Relaxed structures from a DFT study of SiBrCH3 adsorbed on Sc/Si-terminated ScSi(010) (axes c < a < b)

They can include metastable forms and reference structures, such as a clean host or a free molecule. Learned potentials proposed many of the starting structures, and made any amorphous part.

A slab (BrCH3Sc32Si33), relaxed in rev-vdW-DF2 with the first 32 atoms held:
70
Lattice="10.8048 0 0 -0.896 10.7675 0 0 0 25" pbc="T T F"
Sc 0.619 0.673 6
Sc 6.022 0.673 6
Sc 3.096 3.365 6
Sc 8.499 3.365 6
Sc 0.171 6.057 6
Sc 5.574 6.057 6
Sc 2.648 8.749 6
Sc 8.051 8.749 6
Si 3.321 0.673 6.562
Si 8.723 0.673 6.562
Si 0.395 3.365 6.562
Si 5.798 3.365 6.562
Si 2.873 6.057 6.562
Si 8.275 6.057 6.562
Si -0.053 8.749 6.562
Si 5.35 8.749 6.562
Si 4.559 2.019 8.182
Si 9.961 2.019 8.182
Si 1.634 4.711 8.182
Si 7.036 4.711 8.182
Si 4.111 7.403 8.182
Si 9.514 7.403 8.182
Si 1.186 10.095 8.182
Si 6.588 10.095 8.182
Sc 1.858 2.019 8.744
Sc 7.26 2.019 8.744
Sc 4.335 4.711 8.744
Sc 9.738 4.711 8.744
Sc 1.41 7.403 8.744
Sc 6.812 7.403 8.744
Sc 3.887 10.095 8.744
Sc 9.289 10.095 8.744
Sc 4.565 1.987 10.949
Sc 9.958 2.031 10.945
Sc 1.59 4.718 10.93
Sc 7.034 4.694 10.937
Sc 4.091 7.412 10.913
Sc 9.529 7.4 10.948
Sc 6.605 10.12 10.923
Sc 1.213 10.097 10.96
Si 4.289 4.665 11.42
Si 1.856 2.017 11.491
Si 7.262 2.024 11.511
Si 9.713 4.724 11.542
Si 1.414 7.403 11.548
Si 6.829 7.439 11.47
Si 3.908 10.083 11.523
Si 9.313 10.099 11.498
Si 5.523 6.026 12.865
Si 6.073 0.64 13.102
Si 3.057 3.403 13.059
Si 8.082 8.75 13.139
Si 0.654 0.682 13.173
Si 8.469 3.364 13.181
Si 0.147 6.064 13.213
Si 2.676 8.772 13.186
Sc 8.743 0.665 13.586
Sc 0.39 3.369 13.593
Sc 5.405 8.663 13.65
Sc -0.04 8.762 13.608
Sc 3.407 0.772 13.748
Sc 8.133 6.047 13.717
Sc 2.947 6.058 13.685
Sc 5.736 3.377 13.765
Si 5.691 6.159 15.18
H 3.36 4.941 15.715
Br 4.481 1.999 15.94
C 3.888 5.881 16.002
H 3.201 6.756 15.959
H 4.088 5.743 17.074

A slab (BrCH3Sc32Si33), relaxed in rev-vdW-DF2 with the first 32 atoms held:
70
Lattice="10.8048 0 0 -0.896 10.7675 0 0 0 25" pbc="T T F"
Sc 0.619 0.673 6
Sc 6.022 0.673 6
Sc 3.096 3.365 6
Sc 8.499 3.365 6
Sc 0.171 6.057 6
Sc 5.574 6.057 6
Sc 2.648 8.749 6
Sc 8.051 8.749 6
Si 3.321 0.673 6.562
Si 8.723 0.673 6.562
Si 0.395 3.365 6.562
Si 5.798 3.365 6.562
Si 2.873 6.057 6.562
Si 8.275 6.057 6.562
Si -0.053 8.749 6.562
Si 5.35 8.749 6.562
Si 4.559 2.019 8.182
Si 9.961 2.019 8.182
Si 1.634 4.711 8.182
Si 7.036 4.711 8.182
Si 4.111 7.403 8.182
Si 9.514 7.403 8.182
Si 1.186 10.095 8.182
Si 6.588 10.095 8.182
Sc 1.858 2.019 8.744
Sc 7.26 2.019 8.744
Sc 4.335 4.711 8.744
Sc 9.738 4.711 8.744
Sc 1.41 7.403 8.744
Sc 6.812 7.403 8.744
Sc 3.887 10.095 8.744
Sc 9.289 10.095 8.744
Sc 4.559 2.019 10.94
Sc 9.96 2.018 10.94
Sc 1.634 4.713 10.94
Sc 7.04 4.712 10.937
Sc 4.111 7.406 10.939
Sc 9.513 7.398 10.937
Sc 1.186 10.094 10.94
Sc 6.585 10.094 10.939
Si 1.858 2.019 11.511
Si 7.261 2.019 11.497
Si 4.335 4.711 11.486
Si 9.743 4.706 11.509
Si 1.41 7.402 11.497
Si 6.812 7.403 11.494
Si 3.883 10.098 11.509
Si 9.289 10.095 11.486
Si 0.611 0.663 13.124
Si 3.106 3.374 13.124
Si 8.497 3.367 13.15
Si 0.169 6.058 13.15
Si 6.023 0.674 13.159
Si 5.57 6.056 13.155
Si 2.648 8.747 13.159
Si 8.052 8.752 13.155
Sc 3.311 0.682 13.646
Sc 8.727 0.676 13.585
Sc 5.798 3.368 13.572
Sc 2.87 6.052 13.585
Sc 8.271 6.061 13.58
Sc -0.055 8.748 13.572
Sc 5.354 8.745 13.576
Sc 0.405 3.356 13.674
H 2.098 0.55 15.582
H 3.336 1.906 15.576
C 2.88 1.082 16.186
Br 0.475 3.291 16.393
H 3.656 0.375 16.523
Si 2.015 1.881 17.709

A slab (BrCH3Sc32Si33), relaxed in rev-vdW-DF2 with the first 32 atoms held:
70
Lattice="10.8048 0 0 -0.896 10.7675 0 0 0 25" pbc="T T F"
Sc 0.619 0.673 6
Sc 6.022 0.673 6
Sc 3.096 3.365 6
Sc 8.499 3.365 6
Sc 0.171 6.057 6
Sc 5.574 6.057 6
Sc 2.648 8.749 6
Sc 8.051 8.749 6
Si 3.321 0.673 6.562
Si 8.723 0.673 6.562
Si 0.395 3.365 6.562
Si 5.798 3.365 6.562
Si 2.873 6.057 6.562
Si 8.275 6.057 6.562
Si -0.053 8.749 6.562
Si 5.35 8.749 6.562
Si 4.559 2.019 8.182
Si 9.961 2.019 8.182
Si 1.634 4.711 8.182
Si 7.036 4.711 8.182
Si 4.111 7.403 8.182
Si 9.514 7.403 8.182
Si 1.186 10.095 8.182
Si 6.588 10.095 8.182
Sc 1.858 2.019 8.744
Sc 7.26 2.019 8.744
Sc 4.335 4.711 8.744
Sc 9.738 4.711 8.744
Sc 1.41 7.403 8.744
Sc 6.812 7.403 8.744
Sc 3.887 10.095 8.744
Sc 9.289 10.095 8.744
Sc 4.555 2.034 10.949
Sc 9.974 2.016 10.944
Sc 1.645 4.669 10.931
Sc 4.123 7.384 10.913
Sc 9.482 7.407 10.949
Sc 1.169 10.092 10.937
Sc 6.612 10.113 10.923
Sc 7.036 4.738 10.961
Si 1.368 7.353 11.42
Si 1.873 1.997 11.542
Si 7.262 2.042 11.498
Si 4.336 4.715 11.548
Si 9.736 4.709 11.491
Si 6.8 7.422 11.522
Si 3.921 10.114 11.471
Si 9.295 10.098 11.511
Si 2.622 8.696 12.865
Si 6.02 0.703 13.14
Si 0.213 6.02 13.059
Si 8.014 8.797 13.102
Si 0.621 0.644 13.181
Si 3.106 3.342 13.214
Si 8.505 3.4 13.174
Si 5.595 6.085 13.187
Sc 8.713 0.692 13.587
Sc 0.4 3.36 13.593
Sc 5.81 3.378 13.609
Sc 3.322 0.531 13.717
Sc 2.867 6.133 13.684
Sc 8.367 6.151 13.748
Sc 5.259 8.795 13.65
Sc -0.035 8.689 13.764
Si 2.747 8.87 15.18
H 1.716 6.447 15.715
Br 9.499 7.325 15.939
H 3.538 6.436 15.953
C 2.61 7.049 16.001
H 2.461 7.233 17.075

A slab (BrCH3Sc32Si33), relaxed in rev-vdW-DF2 with the first 32 atoms held:
70
Lattice="10.8048 0 0 -0.896 10.7675 0 0 0 25" pbc="T T F"
Sc 0.619 0.673 6
Sc 6.022 0.673 6
Sc 3.096 3.365 6
Sc 8.499 3.365 6
Sc 0.171 6.057 6
Sc 5.574 6.057 6
Sc 2.648 8.749 6
Sc 8.051 8.749 6
Si 3.321 0.673 6.562
Si 8.723 0.673 6.562
Si 0.395 3.365 6.562
Si 5.798 3.365 6.562
Si 2.873 6.057 6.562
Si 8.275 6.057 6.562
Si -0.053 8.749 6.562
Si 5.35 8.749 6.562
Si 4.559 2.019 8.182
Si 9.961 2.019 8.182
Si 1.634 4.711 8.182
Si 7.036 4.711 8.182
Si 4.111 7.403 8.182
Si 9.514 7.403 8.182
Si 1.186 10.095 8.182
Si 6.588 10.095 8.182
Sc 1.858 2.019 8.744
Sc 7.26 2.019 8.744
Sc 4.335 4.711 8.744
Sc 9.738 4.711 8.744
Sc 1.41 7.403 8.744
Sc 6.812 7.403 8.744
Sc 3.887 10.095 8.744
Sc 9.289 10.095 8.744
Sc 4.559 2.02 10.937
Sc 9.961 2.018 10.944
Sc 1.639 4.716 10.94
Sc 7.038 4.709 10.936
Sc 4.111 7.403 10.938
Sc 9.514 7.402 10.937
Sc 1.184 10.096 10.936
Sc 6.586 10.092 10.94
Si 1.855 2.02 11.502
Si 7.263 2.016 11.504
Si 4.336 4.709 11.496
Si 9.739 4.708 11.502
Si 1.407 7.404 11.496
Si 6.815 7.404 11.493
Si 3.888 10.098 11.493
Si 9.287 10.097 11.504
Si 0.624 0.667 13.135
Si 6.019 0.673 13.145
Si 8.491 3.368 13.133
Si 8.05 8.745 13.144
Si 3.102 3.366 13.157
Si 0.171 6.062 13.156
Si 5.574 6.059 13.155
Si 2.65 8.75 13.155
Sc 3.323 0.671 13.574
Sc 0.399 3.367 13.636
Sc 5.8 3.368 13.581
Sc 2.875 6.059 13.575
Sc 8.272 6.057 13.575
Sc -0.051 8.75 13.58
Sc 5.351 8.751 13.584
Sc 8.723 0.671 13.681
H 10.01 3.521 15.54
H 0.558 2.248 15.626
C 0.007 3.057 16.172
Br 8.687 0.576 16.401
H 0.714 3.834 16.507
Si 9.938 2.266 17.703

A slab (BrCH3Sc32Si33), relaxed in rev-vdW-DF2 with the first 32 atoms held:
70
Lattice="10.8048 0 0 -0.896 10.7675 0 0 0 25" pbc="T T F"
Sc 0.619 0.673 6
Sc 6.022 0.673 6
Sc 3.096 3.365 6
Sc 8.499 3.365 6
Sc 0.171 6.057 6
Sc 5.574 6.057 6
Sc 2.648 8.749 6
Sc 8.051 8.749 6
Si 3.321 0.673 6.562
Si 8.723 0.673 6.562
Si 0.395 3.365 6.562
Si 5.798 3.365 6.562
Si 2.873 6.057 6.562
Si 8.275 6.057 6.562
Si -0.053 8.749 6.562
Si 5.35 8.749 6.562
Si 4.559 2.019 8.182
Si 9.961 2.019 8.182
Si 1.634 4.711 8.182
Si 7.036 4.711 8.182
Si 4.111 7.403 8.182
Si 9.514 7.403 8.182
Si 1.186 10.095 8.182
Si 6.588 10.095 8.182
Sc 1.858 2.019 8.744
Sc 7.26 2.019 8.744
Sc 4.335 4.711 8.744
Sc 9.738 4.711 8.744
Sc 1.41 7.403 8.744
Sc 6.812 7.403 8.744
Sc 3.887 10.095 8.744
Sc 9.289 10.095 8.744
Sc 4.551 2.013 10.927
Sc 9.929 2.025 10.931
Sc 1.629 4.702 10.927
Sc 7.047 4.713 10.945
Sc 4.112 7.414 10.945
Sc 9.549 7.403 10.94
Sc 1.194 10.062 10.931
Sc 6.586 10.13 10.941
Si 1.836 1.995 11.428
Si 7.235 2.045 11.534
Si 4.332 4.707 11.51
Si 9.745 4.713 11.524
Si 1.438 7.38 11.534
Si 6.833 7.424 11.52
Si 3.889 10.102 11.524
Si 9.289 10.094 11.469
Si 3.039 3.302 13.013
Si 0.615 0.668 13.124
Si 5.592 6.074 13.08
Si 8.091 8.791 13.128
Si 6.004 0.729 13.191
Si 8.469 3.376 13.177
Si 0.23 6.044 13.191
Si 2.662 8.72 13.176
Sc 3.299 0.672 13.573
Sc 8.726 0.675 13.584
Sc 0.396 3.344 13.573
Sc 8.298 6.08 13.649
Sc -0.05 8.752 13.584
Sc 5.371 8.773 13.652
Sc 5.702 3.472 13.764
Sc 2.99 5.972 13.765
Si 6.368 6.926 15.341
Br 4.013 4.365 15.89
C 6.088 6.574 17.209
H 6.379 5.56 17.509
H 5.061 6.773 17.539
H 6.761 7.292 17.712

A slab (BrCH3Sc32Si33, net moment 0.7 μB), relaxed in rev-vdW-DF2 with the first 32 atoms held:
70
Lattice="10.8048 0 0 -0.896 10.7675 0 0 0 25" pbc="T T F"
Sc 0.619 0.673 6
Sc 6.022 0.673 6
Sc 3.096 3.365 6
Sc 8.499 3.365 6
Sc 0.171 6.057 6
Sc 5.574 6.057 6
Sc 2.648 8.749 6
Sc 8.051 8.749 6
Si 3.321 0.673 6.562
Si 8.723 0.673 6.562
Si 0.395 3.365 6.562
Si 5.798 3.365 6.562
Si 2.873 6.057 6.562
Si 8.275 6.057 6.562
Si -0.053 8.749 6.562
Si 5.35 8.749 6.562
Si 4.559 2.019 8.182
Si 9.961 2.019 8.182
Si 1.634 4.711 8.182
Si 7.036 4.711 8.182
Si 4.111 7.403 8.182
Si 9.514 7.403 8.182
Si 1.186 10.095 8.182
Si 6.588 10.095 8.182
Sc 1.858 2.019 8.744
Sc 7.26 2.019 8.744
Sc 4.335 4.711 8.744
Sc 9.738 4.711 8.744
Sc 1.41 7.403 8.744
Sc 6.812 7.403 8.744
Sc 3.887 10.095 8.744
Sc 9.289 10.095 8.744
Sc 4.559 2.02 10.938
Sc 9.959 2.018 10.939
Sc 1.635 4.713 10.939
Sc 7.041 4.713 10.936
Sc 4.111 7.408 10.939
Sc 9.512 7.397 10.936
Sc 1.185 10.094 10.938
Sc 6.583 10.094 10.939
Si 1.858 2.02 11.513
Si 7.261 2.02 11.496
Si 4.335 4.712 11.486
Si 9.743 4.706 11.509
Si 1.409 7.402 11.496
Si 6.811 7.403 11.494
Si 3.882 10.099 11.51
Si 9.289 10.095 11.486
Si 0.61 0.663 13.122
Si 3.105 3.376 13.123
Si 8.497 3.367 13.148
Si 0.169 6.059 13.148
Si 6.023 0.674 13.159
Si 5.571 6.057 13.154
Si 2.647 8.748 13.159
Si 8.051 8.752 13.154
Sc 8.726 0.676 13.585
Sc 5.799 3.369 13.572
Sc 2.87 6.053 13.586
Sc 8.271 6.061 13.58
Sc -0.057 8.747 13.572
Sc 5.353 8.746 13.577
Sc 3.311 0.682 13.653
Sc 0.404 3.356 13.684
H 2.103 0.541 15.59
H 3.343 1.902 15.586
C 2.888 1.073 16.184
Br 0.46 3.302 16.387
H 3.665 0.366 16.519
Si 2.019 1.87 17.726
